Formula  System  Theory  Remark  Result
NH3(ads) → NH2(ads) + H(ads) on Rh(111) at a N precoverage of 6.0 nm⁻²  1.01 nm² cell  harmonic transition-state theory on RPBE//rev-vdW-DF2  the layer has a lower arrangement that the search missed  log10 of the forward rate constant in s⁻¹ (200 °C) -4.4; log10 of the forward rate constant in s⁻¹ (300 °C) -1.3; log10 of the forward rate constant in s⁻¹ (400 °C) 0.9; log10 of the reaction probability per collision from the gas (300 °C, if the layer doesn't block it) -11.1
reaction Ru(CH3NC(CH3)NCH2)(Me-amd)(CO)2* → Ru(Me-amd)(CO)2* + CH3NC(CH3)NCH2* on Ru(10-15)  Me-amd: N,N'-dimethylacetamidinate  harmonic transition-state theory on optB88-vdW//rev-vdW-DF2  the same calculation in rev-vdW-DF2 missed its lab check on barriers; further bonds break past the saddle  log10 of the forward rate constant in s⁻¹ (200 °C) 8.5; log10 of the forward rate constant in s⁻¹ (300 °C) 9.1; log10 of the forward rate constant in s⁻¹ (400 °C) 9.6; log10 of the backward rate constant in s⁻¹ (300 °C, per site at unit coverages) -5.2